DFT results

Formula, System, Method, Remark, ¹⁷O quadrupole coupling constant (C_Q) [MHz]
InGaZnO4 in the amorphous phase, "O atom (bonded to 2 In and 1 Ga; 3.13 Å from the defect) at an O vacancy holding two H (charge +2; as one H on metal and a hydroxyl; the missing O was bonded to 2 Ga and 1 Zn; nearest metals Ga at 2.0 Å, Zn at 2.1 Å, Ga at 2.5 Å, Ga at 3.1 Å and In at 3.4 Å)", HSE06 on r2SCAN geometries, such values missed their lab check; a learned potential made the glass, 5.87